[PBEsol] MnPdGe in P-62m, (10-10) face, t_film = 16.3 Å: mean nearest-neighbour distance = 2.533 Å, extent of the slab's atomic coordinates along the surface normal = 14.42 Å, min. internuclear distance = 2.426 Å